compound  space group  method  remark  mixing energy relative to Hf₃ZrO and Ti₃ZrO in the Pm-3m structure [meV/atom]
HfTi2ZrO  P4/mmm  LAK  doubtful: it includes the strain energy of another functional's geometry  14.83